Relaxed structures from a DFT study of C2H5 adsorbed on Ir(111) precovered with 1.9 (EtCp) per nm²

They can include metastable forms and reference structures, such as a clean host or a free molecule. Learned potentials proposed many of the starting structures, and made any amorphous part.

A slab (C23H32Ir150), relaxed in rev-vdW-DF2 with the first 100 atoms held:
205
Lattice="13.643 0 0 -6.8215 11.8152 0 0 0 30" pbc="T T F"
Ir 1.364 0.788 6
Ir 4.093 0.788 6
Ir 6.821 0.788 6
Ir 9.55 0.788 6
Ir 12.279 0.788 6
Ir 0 3.151 6
Ir 2.729 3.151 6
Ir 5.457 3.151 6
Ir 8.186 3.151 6
Ir 10.914 3.151 6
Ir -1.364 5.514 6
Ir 1.364 5.514 6
Ir 4.093 5.514 6
Ir 6.822 5.514 6
Ir 9.55 5.514 6
Ir -2.729 7.877 6
Ir 0 7.877 6
Ir 2.729 7.877 6
Ir 5.457 7.877 6
Ir 8.186 7.877 6
Ir -4.093 10.24 6
Ir -1.364 10.24 6
Ir 1.364 10.24 6
Ir 4.093 10.24 6
Ir 6.822 10.24 6
Ir 0 0 8.228
Ir 2.729 0 8.228
Ir 5.457 0 8.228
Ir 8.186 0 8.228
Ir 10.914 0 8.228
Ir -1.364 2.363 8.228
Ir 1.364 2.363 8.228
Ir 4.093 2.363 8.228
Ir 6.822 2.363 8.228
Ir 9.55 2.363 8.228
Ir -2.729 4.726 8.228
Ir 0 4.726 8.228
Ir 2.729 4.726 8.228
Ir 5.457 4.726 8.228
Ir 8.186 4.726 8.228
Ir -4.093 7.089 8.228
Ir -1.364 7.089 8.228
Ir 1.364 7.089 8.228
Ir 4.093 7.089 8.228
Ir 6.821 7.089 8.228
Ir -5.457 9.452 8.228
Ir -2.729 9.452 8.228
Ir 0 9.452 8.228
Ir 2.729 9.452 8.228
Ir 5.457 9.452 8.228
Ir 0 1.575 10.456
Ir 2.729 1.575 10.456
Ir 5.457 1.575 10.456
Ir 8.186 1.575 10.456
Ir 10.914 1.575 10.456
Ir -1.364 3.938 10.456
Ir 1.364 3.938 10.456
Ir 4.093 3.938 10.456
Ir 6.822 3.938 10.456
Ir 9.55 3.938 10.456
Ir -2.729 6.301 10.456
Ir 0 6.301 10.456
Ir 2.729 6.301 10.456
Ir 5.457 6.301 10.456
Ir 8.186 6.301 10.456
Ir -4.093 8.665 10.456
Ir -1.364 8.665 10.456
Ir 1.364 8.665 10.456
Ir 4.093 8.665 10.456
Ir 6.821 8.665 10.456
Ir -5.457 11.027 10.456
Ir -2.729 11.027 10.456
Ir 0 11.027 10.456
Ir 2.729 11.027 10.456
Ir 5.457 11.027 10.456
Ir 1.364 0.788 12.684
Ir 4.093 0.788 12.684
Ir 6.821 0.788 12.684
Ir 9.55 0.788 12.684
Ir 12.279 0.788 12.684
Ir 0 3.151 12.684
Ir 2.729 3.151 12.684
Ir 5.457 3.151 12.684
Ir 8.186 3.151 12.684
Ir 10.914 3.151 12.684
Ir -1.364 5.514 12.684
Ir 1.364 5.514 12.684
Ir 4.093 5.514 12.684
Ir 6.822 5.514 12.684
Ir 9.55 5.514 12.684
Ir -2.729 7.877 12.684
Ir 0 7.877 12.684
Ir 2.729 7.877 12.684
Ir 5.457 7.877 12.684
Ir 8.186 7.877 12.684
Ir -4.093 10.24 12.684
Ir -1.364 10.24 12.684
Ir 1.364 10.24 12.684
Ir 4.093 10.24 12.684
Ir 6.822 10.24 12.684
Ir 2.726 0.001 14.901
Ir -1.362 2.362 14.881
Ir 1.366 2.388 14.903
Ir 4.091 2.386 14.901
Ir 6.823 2.362 14.882
Ir 9.549 2.374 14.902
Ir 0.014 4.722 14.919
Ir 2.728 4.727 14.914
Ir 5.445 4.723 14.917
Ir 8.194 4.722 14.905
Ir 10.906 4.722 14.905
Ir -4.09 7.088 14.881
Ir -1.361 7.101 14.915
Ir 1.37 7.093 14.918
Ir 4.09 7.092 14.917
Ir 6.817 7.105 14.916
Ir -2.71 9.442 14.902
Ir 2.727 9.445 14.916
Ir 8.163 9.439 14.905
Ir 0 9.452 14.91
Ir 5.456 9.453 14.913
Ir -1.344 11.804 14.904
Ir 1.354 11.807 14.917
Ir 4.102 11.808 14.917
Ir 6.805 11.803 14.901
Ir 2.731 1.542 17.043
Ir -0.034 6.278 17.042
Ir 5.498 6.284 17.044
Ir -5.429 11.046 17.044
Ir -2.762 11.043 17.04
Ir 2.725 11.069 17.039
Ir -0.017 1.584 17.06
Ir 5.472 1.59 17.056
Ir 8.177 1.598 17.072
Ir 10.921 1.599 17.065
Ir -1.379 3.922 17.069
Ir 6.835 3.923 17.068
Ir -2.75 6.295 17.069
Ir 2.728 6.303 17.127
Ir 8.205 6.299 17.066
Ir -4.093 8.646 17.055
Ir 1.365 8.665 17.13
Ir 4.091 8.666 17.127
Ir 1.323 3.919 17.327
Ir 4.119 3.921 17.281
Ir 9.548 3.934 17.264
Ir -1.395 8.648 17.278
Ir 6.859 8.644 17.329
Ir -0.004 11.068 17.302
Ir 5.455 11.062 17.277
C 2.759 5.763 19.18
C 0.876 8.934 19.182
C 4.542 8.967 19.18
C 3.483 3.483 19.319
C 3.938 4.846 19.262
C 1.57 4.862 19.296
C -0.507 8.365 19.266
C 5.916 8.387 19.297
C -1.465 9.436 19.314
C 0.682 10.415 19.279
C 4.748 10.448 19.261
C 6.158 10.732 19.316
C 1.984 3.484 19.396
C 9.558 3.988 19.392
C 6.904 9.432 19.395
C -0.723 10.738 19.355
H -0.762 2.694 19.665
H 10.47 4.539 19.676
H 8.693 4.607 19.682
H 0.626 5.225 19.706
H 4.9 5.175 19.663
H -0.697 7.37 19.672
H 6.071 7.388 19.709
H 8.99 7.461 19.667
H 1.455 11.064 19.7
H 3.985 11.116 19.665
H 4.512 0.284 19.831
H 1.464 1.443 19.799
H 10.373 2.009 19.832
H 8.597 2.078 19.834
H 4.056 2.671 19.772
H 2.772 6.651 19.826
H 1.637 8.487 19.833
H 3.766 8.537 19.826
H -2.455 9.344 19.764
H -4.715 10.012 19.803
H 6.575 11.633 19.768
H 6.134 0.984 19.948
C 9.509 2.642 20.1
C 5.546 0.075 20.161
C 1.319 2.435 20.263
C 8.144 9.383 20.264
C -0.154 2.666 20.584
C 8.69 7.995 20.584
H -0.309 3.614 21.123
H 7.943 7.377 21.107
H -0.541 1.857 21.223
H 1.896 2.414 21.21
H 9.516 2.781 21.199
H -4.071 8.069 21.238
H 7.869 9.889 21.212
C -1.254 11.583 21.665
H -1.853 10.689 21.899
H -0.227 11.402 22.016
H 5.154 0.61 22.239

A slab (C23H32Ir150), relaxed in rev-vdW-DF2 with the first 100 atoms held:
205
Lattice="13.643 0 0 -6.8215 11.8152 0 0 0 30" pbc="T T F"
Ir 1.364 0.788 6
Ir 4.093 0.788 6
Ir 6.821 0.788 6
Ir 9.55 0.788 6
Ir 12.279 0.788 6
Ir 0 3.151 6
Ir 2.729 3.151 6
Ir 5.457 3.151 6
Ir 8.186 3.151 6
Ir 10.914 3.151 6
Ir -1.364 5.514 6
Ir 1.364 5.514 6
Ir 4.093 5.514 6
Ir 6.822 5.514 6
Ir 9.55 5.514 6
Ir -2.729 7.877 6
Ir 0 7.877 6
Ir 2.729 7.877 6
Ir 5.457 7.877 6
Ir 8.186 7.877 6
Ir -4.093 10.24 6
Ir -1.364 10.24 6
Ir 1.364 10.24 6
Ir 4.093 10.24 6
Ir 6.822 10.24 6
Ir 0 0 8.228
Ir 2.729 0 8.228
Ir 5.457 0 8.228
Ir 8.186 0 8.228
Ir 10.914 0 8.228
Ir -1.364 2.363 8.228
Ir 1.364 2.363 8.228
Ir 4.093 2.363 8.228
Ir 6.822 2.363 8.228
Ir 9.55 2.363 8.228
Ir -2.729 4.726 8.228
Ir 0 4.726 8.228
Ir 2.729 4.726 8.228
Ir 5.457 4.726 8.228
Ir 8.186 4.726 8.228
Ir -4.093 7.089 8.228
Ir -1.364 7.089 8.228
Ir 1.364 7.089 8.228
Ir 4.093 7.089 8.228
Ir 6.821 7.089 8.228
Ir -5.457 9.452 8.228
Ir -2.729 9.452 8.228
Ir 0 9.452 8.228
Ir 2.729 9.452 8.228
Ir 5.457 9.452 8.228
Ir 0 1.575 10.456
Ir 2.729 1.575 10.456
Ir 5.457 1.575 10.456
Ir 8.186 1.575 10.456
Ir 10.914 1.575 10.456
Ir -1.364 3.938 10.456
Ir 1.364 3.938 10.456
Ir 4.093 3.938 10.456
Ir 6.822 3.938 10.456
Ir 9.55 3.938 10.456
Ir -2.729 6.301 10.456
Ir 0 6.301 10.456
Ir 2.729 6.301 10.456
Ir 5.457 6.301 10.456
Ir 8.186 6.301 10.456
Ir -4.093 8.665 10.456
Ir -1.364 8.665 10.456
Ir 1.364 8.665 10.456
Ir 4.093 8.665 10.456
Ir 6.821 8.665 10.456
Ir -5.457 11.027 10.456
Ir -2.729 11.027 10.456
Ir 0 11.027 10.456
Ir 2.729 11.027 10.456
Ir 5.457 11.027 10.456
Ir 1.364 0.788 12.684
Ir 4.093 0.788 12.684
Ir 6.821 0.788 12.684
Ir 9.55 0.788 12.684
Ir 12.279 0.788 12.684
Ir 0 3.151 12.684
Ir 2.729 3.151 12.684
Ir 5.457 3.151 12.684
Ir 8.186 3.151 12.684
Ir 10.914 3.151 12.684
Ir -1.364 5.514 12.684
Ir 1.364 5.514 12.684
Ir 4.093 5.514 12.684
Ir 6.822 5.514 12.684
Ir 9.55 5.514 12.684
Ir -2.729 7.877 12.684
Ir 0 7.877 12.684
Ir 2.729 7.877 12.684
Ir 5.457 7.877 12.684
Ir 8.186 7.877 12.684
Ir -4.093 10.24 12.684
Ir -1.364 10.24 12.684
Ir 1.364 10.24 12.684
Ir 4.093 10.24 12.684
Ir 6.822 10.24 12.684
Ir 5.457 -0.001 14.911
Ir 10.913 0.001 14.914
Ir 12.262 2.35 14.901
Ir 1.362 2.364 14.9
Ir 4.114 2.352 14.904
Ir 6.811 2.354 14.917
Ir 9.558 2.356 14.918
Ir -2.727 4.724 14.882
Ir 0.001 4.748 14.901
Ir 2.728 4.748 14.901
Ir 5.46 4.725 14.882
Ir 8.184 4.736 14.906
Ir -1.351 7.084 14.919
Ir 1.364 7.09 14.912
Ir 4.079 7.085 14.917
Ir 6.829 7.085 14.905
Ir 9.541 7.084 14.902
Ir -5.456 9.451 14.881
Ir -2.726 9.463 14.915
Ir 0.007 9.456 14.916
Ir 2.725 9.455 14.917
Ir 5.452 9.468 14.917
Ir -4.074 11.805 14.902
Ir 1.363 11.809 14.918
Ir 6.798 11.802 14.904
Ir 0.027 1.594 17.043
Ir 2.695 1.591 17.039
Ir 8.181 1.618 17.041
Ir 1.367 3.903 17.041
Ir -1.399 8.642 17.039
Ir 4.133 8.647 17.044
Ir -1.385 3.947 17.061
Ir 4.11 3.954 17.056
Ir 6.814 3.961 17.074
Ir 9.555 3.962 17.07
Ir -2.744 6.282 17.068
Ir 5.471 6.286 17.067
Ir -4.115 8.659 17.068
Ir 1.361 8.667 17.13
Ir 6.839 8.664 17.067
Ir -5.459 11.01 17.055
Ir 0 11.029 17.131
Ir 2.727 11.027 17.128
Ir 5.452 1.617 17.304
Ir 10.91 1.61 17.278
Ir -0.036 6.283 17.302
Ir 2.757 6.286 17.282
Ir 8.188 6.309 17.263
Ir -2.76 11.01 17.277
Ir 5.494 11.008 17.331
C 1.369 8.112 19.183
C -0.492 11.297 19.183
C 3.178 11.327 19.181
C 6.13 0.962 19.283
C 10.202 0.992 19.261
C 11.609 1.282 19.318
C 2.11 5.836 19.318
C 0.185 7.201 19.281
C 2.555 7.202 19.269
C -1.873 10.723 19.265
C 4.553 10.751 19.299
C -2.835 11.791 19.312
C 4.725 1.28 19.357
C 0.612 5.824 19.358
C 8.139 6.295 19.391
C 5.538 11.8 19.397
H 6.9 1.614 19.705
H 9.435 1.659 19.66
H 8.036 5.237 19.681
H 7.206 6.809 19.675
H -0.765 7.543 19.701
H 3.512 7.538 19.673
H -2.059 9.727 19.67
H 4.712 9.752 19.71
H 7.607 9.826 19.665
H 0.742 0.564 19.8
H 12.023 2.185 19.769
H 3.141 2.654 19.805
H 0.235 3.769 19.836
H 2.687 5.025 19.767
H -3.368 6.418 19.831
H -4.197 7.991 19.827
H 1.372 8.996 19.834
H 0.271 10.852 19.834
H 2.403 10.894 19.826
H -3.825 11.695 19.761
H -1.189 4.816 19.943
H 4.768 3.334 19.97
C 9.33 6.926 20.097
C 4.163 2.431 20.159
C -0.108 4.767 20.162
C 6.779 11.754 20.265
C 7.323 10.365 20.585
H 6.582 9.753 21.122
H 13.329 0.447 21.212
H 9.207 6.865 21.196
H -5.427 10.438 21.225
C 4.138 2.108 21.66
C 0.138 4.945 21.667
H 3.518 1.222 21.869
H 1.21 4.882 21.907
H 5.152 1.907 22.04
H -0.229 5.923 22.014
H 3.722 2.951 22.231
H -0.383 4.163 22.24

A slab (C23H32Ir150), relaxed in rev-vdW-DF2 with the first 100 atoms held:
205
Lattice="13.643 0 0 -6.8215 11.8152 0 0 0 30" pbc="T T F"
Ir 1.364 0.788 6
Ir 4.093 0.788 6
Ir 6.821 0.788 6
Ir 9.55 0.788 6
Ir 12.279 0.788 6
Ir 0 3.151 6
Ir 2.729 3.151 6
Ir 5.457 3.151 6
Ir 8.186 3.151 6
Ir 10.914 3.151 6
Ir -1.364 5.514 6
Ir 1.364 5.514 6
Ir 4.093 5.514 6
Ir 6.822 5.514 6
Ir 9.55 5.514 6
Ir -2.729 7.877 6
Ir 0 7.877 6
Ir 2.729 7.877 6
Ir 5.457 7.877 6
Ir 8.186 7.877 6
Ir -4.093 10.24 6
Ir -1.364 10.24 6
Ir 1.364 10.24 6
Ir 4.093 10.24 6
Ir 6.822 10.24 6
Ir 0 0 8.228
Ir 2.729 0 8.228
Ir 5.457 0 8.228
Ir 8.186 0 8.228
Ir 10.914 0 8.228
Ir -1.364 2.363 8.228
Ir 1.364 2.363 8.228
Ir 4.093 2.363 8.228
Ir 6.822 2.363 8.228
Ir 9.55 2.363 8.228
Ir -2.729 4.726 8.228
Ir 0 4.726 8.228
Ir 2.729 4.726 8.228
Ir 5.457 4.726 8.228
Ir 8.186 4.726 8.228
Ir -4.093 7.089 8.228
Ir -1.364 7.089 8.228
Ir 1.364 7.089 8.228
Ir 4.093 7.089 8.228
Ir 6.821 7.089 8.228
Ir -5.457 9.452 8.228
Ir -2.729 9.452 8.228
Ir 0 9.452 8.228
Ir 2.729 9.452 8.228
Ir 5.457 9.452 8.228
Ir 0 1.575 10.456
Ir 2.729 1.575 10.456
Ir 5.457 1.575 10.456
Ir 8.186 1.575 10.456
Ir 10.914 1.575 10.456
Ir -1.364 3.938 10.456
Ir 1.364 3.938 10.456
Ir 4.093 3.938 10.456
Ir 6.822 3.938 10.456
Ir 9.55 3.938 10.456
Ir -2.729 6.301 10.456
Ir 0 6.301 10.456
Ir 2.729 6.301 10.456
Ir 5.457 6.301 10.456
Ir 8.186 6.301 10.456
Ir -4.093 8.665 10.456
Ir -1.364 8.665 10.456
Ir 1.364 8.665 10.456
Ir 4.093 8.665 10.456
Ir 6.821 8.665 10.456
Ir -5.457 11.027 10.456
Ir -2.729 11.027 10.456
Ir 0 11.027 10.456
Ir 2.729 11.027 10.456
Ir 5.457 11.027 10.456
Ir 1.364 0.788 12.684
Ir 4.093 0.788 12.684
Ir 6.821 0.788 12.684
Ir 9.55 0.788 12.684
Ir 12.279 0.788 12.684
Ir 0 3.151 12.684
Ir 2.729 3.151 12.684
Ir 5.457 3.151 12.684
Ir 8.186 3.151 12.684
Ir 10.914 3.151 12.684
Ir -1.364 5.514 12.684
Ir 1.364 5.514 12.684
Ir 4.093 5.514 12.684
Ir 6.822 5.514 12.684
Ir 9.55 5.514 12.684
Ir -2.729 7.877 12.684
Ir 0 7.877 12.684
Ir 2.729 7.877 12.684
Ir 5.457 7.877 12.684
Ir 8.186 7.877 12.684
Ir -4.093 10.24 12.684
Ir -1.364 10.24 12.684
Ir 1.364 10.24 12.684
Ir 4.093 10.24 12.684
Ir 6.822 10.24 12.684
Ir 2.726 0 14.928
Ir 5.461 0.008 14.93
Ir -1.363 2.361 14.886
Ir 1.379 2.352 14.897
Ir 4.096 2.362 14.912
Ir 6.803 2.35 14.905
Ir 9.543 2.378 14.902
Ir -0.001 4.731 14.899
Ir 2.744 4.718 14.912
Ir 5.446 4.715 14.905
Ir 8.19 4.723 14.908
Ir 10.902 4.725 14.906
Ir -4.087 7.099 14.895
Ir -1.364 7.114 14.907
Ir 1.358 7.11 14.907
Ir 4.094 7.088 14.876
Ir 6.821 7.102 14.909
Ir -2.728 9.444 14.932
Ir 2.713 9.444 14.909
Ir 5.479 9.446 14.908
Ir -5.456 9.455 14.911
Ir -0.003 9.452 14.913
Ir -6.792 11.801 14.909
Ir 1.353 11.811 14.898
Ir 4.091 11.814 14.899
Ir 6.846 3.949 17.042
Ir -0.009 6.263 17.046
Ir 8.185 6.272 17.046
Ir -2.729 11.028 17.033
Ir 5.429 11.054 17.044
Ir -0.017 1.597 17.064
Ir 2.705 1.591 17.136
Ir 8.202 1.577 17.065
Ir 10.921 1.578 17.068
Ir -1.359 3.929 17.072
Ir 1.326 3.955 17.051
Ir -2.739 6.287 17.065
Ir 2.744 6.313 17.056
Ir 5.438 6.314 17.061
Ir -4.098 8.636 17.136
Ir 4.087 8.648 17.057
Ir 0.022 11.042 17.134
Ir 2.764 11.05 17.052
Ir 9.549 3.937 17.239
Ir 5.473 1.589 17.285
Ir 4.081 3.989 17.297
Ir -1.367 8.645 17.281
Ir 1.407 8.649 17.299
Ir 6.78 8.638 17.298
Ir -5.478 11.039 17.284
C 3.189 1.88 19.187
C -4.592 8.915 19.187
C 0.027 10.478 19.186
C 4.578 1.324 19.27
C 5.526 2.405 19.323
C 3.37 3.36 19.278
C -0.69 8.192 19.32
C 7.676 8.338 19.278
C -1.15 9.553 19.267
C 1.217 9.58 19.277
C -4.799 10.396 19.269
C 7.436 10.685 19.32
C 4.769 3.698 19.362
C 9.541 4.003 19.371
C 0.808 8.199 19.36
C 6.688 9.386 19.359
H 4.775 0.341 19.697
H 2.58 4.002 19.675
H 8.624 4.546 19.659
H 10.397 4.634 19.657
H 7.511 7.335 19.68
H -2.101 9.875 19.693
H 2.167 9.943 19.678
H -4.042 11.056 19.694
H 2.417 1.438 19.831
H 8.777 1.997 19.807
H 10.542 2.121 19.849
H 6.517 2.325 19.776
H 6.325 5.101 19.829
H -1.256 7.371 19.767
H -3.826 8.465 19.833
H 0.029 11.365 19.833
H -6.632 11.587 19.766
H 4.688 5.761 19.926
H 1.201 6.15 19.862
H 2.625 7.198 19.894
H 4.91 8.317 19.897
H 4.718 10.075 19.859
C 9.611 2.664 20.091
C 5.296 4.87 20.156
C 1.555 7.154 20.155
C 5.409 9.266 20.155
H 9.576 2.809 21.188
C 5.272 4.586 21.664
C 1.372 7.362 21.666
C 5.681 9.326 21.665
H 5.895 3.715 21.918
H 6.163 10.273 21.949
H 4.247 4.382 22.012
H 0.311 7.305 21.953
H 1.754 8.346 21.977
H 6.341 8.503 21.98
H 5.656 5.45 22.227
H 1.916 6.591 22.232
H 4.741 9.244 22.232

A slab (C23H32Ir150), relaxed in rev-vdW-DF2 with the first 100 atoms held:
205
Lattice="13.643 0 0 -6.8215 11.8152 0 0 0 30" pbc="T T F"
Ir 1.364 0.788 6
Ir 4.093 0.788 6
Ir 6.821 0.788 6
Ir 9.55 0.788 6
Ir 12.279 0.788 6
Ir 0 3.151 6
Ir 2.729 3.151 6
Ir 5.457 3.151 6
Ir 8.186 3.151 6
Ir 10.914 3.151 6
Ir -1.364 5.514 6
Ir 1.364 5.514 6
Ir 4.093 5.514 6
Ir 6.822 5.514 6
Ir 9.55 5.514 6
Ir -2.729 7.877 6
Ir 0 7.877 6
Ir 2.729 7.877 6
Ir 5.457 7.877 6
Ir 8.186 7.877 6
Ir -4.093 10.24 6
Ir -1.364 10.24 6
Ir 1.364 10.24 6
Ir 4.093 10.24 6
Ir 6.822 10.24 6
Ir 0 0 8.228
Ir 2.729 0 8.228
Ir 5.457 0 8.228
Ir 8.186 0 8.228
Ir 10.914 0 8.228
Ir -1.364 2.363 8.228
Ir 1.364 2.363 8.228
Ir 4.093 2.363 8.228
Ir 6.822 2.363 8.228
Ir 9.55 2.363 8.228
Ir -2.729 4.726 8.228
Ir 0 4.726 8.228
Ir 2.729 4.726 8.228
Ir 5.457 4.726 8.228
Ir 8.186 4.726 8.228
Ir -4.093 7.089 8.228
Ir -1.364 7.089 8.228
Ir 1.364 7.089 8.228
Ir 4.093 7.089 8.228
Ir 6.821 7.089 8.228
Ir -5.457 9.452 8.228
Ir -2.729 9.452 8.228
Ir 0 9.452 8.228
Ir 2.729 9.452 8.228
Ir 5.457 9.452 8.228
Ir 0 1.575 10.456
Ir 2.729 1.575 10.456
Ir 5.457 1.575 10.456
Ir 8.186 1.575 10.456
Ir 10.914 1.575 10.456
Ir -1.364 3.938 10.456
Ir 1.364 3.938 10.456
Ir 4.093 3.938 10.456
Ir 6.822 3.938 10.456
Ir 9.55 3.938 10.456
Ir -2.729 6.301 10.456
Ir 0 6.301 10.456
Ir 2.729 6.301 10.456
Ir 5.457 6.301 10.456
Ir 8.186 6.301 10.456
Ir -4.093 8.665 10.456
Ir -1.364 8.665 10.456
Ir 1.364 8.665 10.456
Ir 4.093 8.665 10.456
Ir 6.821 8.665 10.456
Ir -5.457 11.027 10.456
Ir -2.729 11.027 10.456
Ir 0 11.027 10.456
Ir 2.729 11.027 10.456
Ir 5.457 11.027 10.456
Ir 1.364 0.788 12.684
Ir 4.093 0.788 12.684
Ir 6.821 0.788 12.684
Ir 9.55 0.788 12.684
Ir 12.279 0.788 12.684
Ir 0 3.151 12.684
Ir 2.729 3.151 12.684
Ir 5.457 3.151 12.684
Ir 8.186 3.151 12.684
Ir 10.914 3.151 12.684
Ir -1.364 5.514 12.684
Ir 1.364 5.514 12.684
Ir 4.093 5.514 12.684
Ir 6.822 5.514 12.684
Ir 9.55 5.514 12.684
Ir -2.729 7.877 12.684
Ir 0 7.877 12.684
Ir 2.729 7.877 12.684
Ir 5.457 7.877 12.684
Ir 8.186 7.877 12.684
Ir -4.093 10.24 12.684
Ir -1.364 10.24 12.684
Ir 1.364 10.24 12.684
Ir 4.093 10.24 12.684
Ir 6.822 10.24 12.684
Ir 8.177 -0.001 14.912
Ir -1.357 2.359 14.895
Ir 1.364 2.364 14.914
Ir 4.09 2.379 14.912
Ir 6.823 2.36 14.88
Ir 9.555 2.376 14.904
Ir 0.008 4.726 14.903
Ir 2.727 4.727 14.913
Ir 5.433 4.715 14.909
Ir 8.196 4.719 14.896
Ir 10.91 4.718 14.907
Ir -4.085 7.088 14.879
Ir -1.359 7.105 14.915
Ir 1.372 7.094 14.932
Ir 4.074 7.077 14.905
Ir 6.813 7.092 14.897
Ir -2.704 9.444 14.91
Ir 2.724 9.446 14.896
Ir -5.454 9.477 14.904
Ir -0.003 9.455 14.912
Ir 5.455 9.471 14.906
Ir -6.82 11.813 14.909
Ir -4.103 11.807 14.919
Ir -1.349 11.805 14.909
Ir 4.101 11.805 14.921
Ir 2.768 1.555 17.043
Ir 10.895 1.598 17.049
Ir -0.04 6.285 17.041
Ir 5.488 6.318 17.045
Ir 6.829 8.623 17.047
Ir -2.738 11.034 17.046
Ir -0.016 1.589 17.137
Ir 5.478 1.592 17.064
Ir 8.184 1.606 17.071
Ir -1.375 3.935 17.066
Ir 1.339 3.937 17.133
Ir 6.836 3.931 17.054
Ir -2.746 6.303 17.07
Ir 8.182 6.307 17.055
Ir -4.1 8.637 17.055
Ir 1.377 8.676 17.129
Ir 4.082 8.667 17.058
Ir 2.741 11.041 17.053
Ir 4.132 3.912 17.325
Ir 9.542 3.946 17.255
Ir 2.738 6.312 17.273
Ir -1.402 8.652 17.346
Ir -5.438 11.016 17.278
Ir 5.42 11.014 17.288
Ir 0.002 11.066 17.279
C -0.016 1.018 19.187
C 1.814 4.214 19.181
C 0.926 8.968 19.184
C 1.171 0.108 19.27
C 12.446 0.103 19.277
C 3.183 3.626 19.292
C 2.03 5.691 19.257
C 3.439 5.969 19.318
C -0.46 8.41 19.306
C 0.745 10.45 19.259
C 6.051 10.545 19.349
C -6.095 10.556 19.31
C -0.657 10.763 19.322
C 9.508 4.117 19.379
C 4.178 4.666 19.395
C -1.426 9.476 19.405
H 8.524 4.537 19.639
H 10.264 4.878 19.634
H -3.783 7.75 19.586
H 1.531 11.105 19.641
H 2.124 0.447 19.682
H 11.494 0.442 19.688
H 3.335 2.623 19.694
H 6.163 2.622 19.696
H 1.265 6.349 19.666
H -0.639 7.421 19.734
H -0.024 1.904 19.835
H 1.027 3.793 19.82
H 6.231 5.176 19.781
H 3.863 6.868 19.771
H 1.709 8.533 19.82
H 5.67 8.488 19.822
H -5.53 9.736 19.755
H -1.057 11.673 19.775
H 9.038 2.05 19.911
H 10.774 2.445 19.947
H 4.248 9.54 19.919
H -3.361 10.217 19.928
C 5.327 9.486 20.146
C 9.768 2.839 20.16
C 5.421 4.594 20.258
C -2.643 9.468 20.304
C -3.337 8.13 20.523
C 5.911 3.192 20.607
H -2.64 7.361 20.891
H 5.15 2.628 21.169
H 9.705 3.032 21.249
H 6.816 3.247 21.229
H 5.175 5.132 21.196
H -4.142 8.23 21.268
H -2.289 9.853 21.282
C 5.564 9.663 21.653
H 6.635 9.595 21.898
H 5.2 10.642 21.999
H 5.04 8.882 22.223
